First-principles data

At the DFT-LDA level, Al6 Mo1 Ti4 W1 [C2/m] (remark: doubtful: it includes the strain energy of another functional's geometry) shows a mixing enthalpy with respect to Cmmm Ti2MoAl3 and Cmmm Ti2WAl3 of 0.229 meV/atom.